| Compound | Space group | Case | Method | Remark | Result |
|---|---|---|---|---|---|
| 2H-SnS2 | P-3m1 | - | PBE+D3(BJ) | - | volume 22.5 Å³ per atom |
| HfTaB2 | P4/mmm | chlorine on the boron site (Cl(B)) (next to 4 Hf and 2 Ta), on 1 of 16 sublattice sites | DFT (PBEsol) | doubtful | substitution energy -0.96 eV |
| NiMoP2 | P63/mmc | neutral phosphorus-site vacancy (V(P)), pure-element reservoirs, 32-atom supercell | PET-MAD-S 1.6 (machine-learned potential) | - | formation energy 1.97 eV |
| BiSbS3 | Cm | sheet, 1 layer | PBE+D3(BJ) | - | calculated band gap 0.77 eV |
| TiIrO4 | Cmmm | (010) surface, 9.7 Å film | DFT (PBE) | - | surface energy 0.87 J/m² |
| Pa2SO3 | Pn-3m | - | DFT-LDA | doubtful: it includes the strain energy of another functional's geometry | energy of mixing from PaO2 and PaS2 in the Fm-3m structure 459.8 meV/atom |
| YSc2InN4 | I-4m2 | zirconium on the yttrium site (Zr(Y)), on 1 of 4 sublattice sites | DFT (PBE) | - | calculated gap between filled and empty levels 0.000 eV |
| NbWTe4 | Cm | sheet, 1 ML | r2SCAN+rVV10 | doubtful: it includes the strain energy of another functional's geometry | formation energy -0.19 eV per atom |
| PtNiSi2 | Pmn21 | (100) surface, film thickness 7.0 Å | DFT (PBEsol) | - | density of states within about 0.2 eV of the Fermi level 0.407 states/eV per atom |
| GeSi5 | P3m1 | neutral interstitial hydrogen (H(i)), supercell size: 24 atoms | DFT (PBE) | doubtful: the moment doesn't fit the electron count, so bands are partly filled on this k-mesh | calculated gap between filled and empty levels 0.000 eV; calculated widest gap near the Fermi level 0.231 eV |
| Ge2SiN4 | I-42d | neutral germanium-site vacancy (V(Ge)), supercell size: 28 atoms | DFT (PBE) | - | net spin moment of the cell 4 μB; largest spin moment on one atom 0.463 μB |
| ScInGaN3 | P3m1 | - | DFT (PBEsol) | - | lattice constant a 3.167 Å; lattice constant c 7.641 Å |
| rock-salt MnO | Fm-3m | (001) surface, film thickness 11.1 Å | MACE-MPA-0 (machine-learned potential) | not the ground state | surface energy 0.61 J/m² |
| LiAg2Ga | Fm-3m | mercury on the gallium site (Hg(Ga)), on 1 of 8 sublattice sites | DFT (PBEsol) | - | substitution energy 0.40 eV |
| TaNbRu6 | P4/mmm | silver on the ruthenium site (Ag(Ru)) (next to 8 Ru and 4 Ta), on 1 of 24 sublattice sites | r2SCAN meta-GGA | - | substitution energy 0.88 eV |
| BiAsF10 | P4/m | - | PBE+D3 | doubtful: it includes the strain energy of another functional's geometry | formation energy -1.86 eV per atom |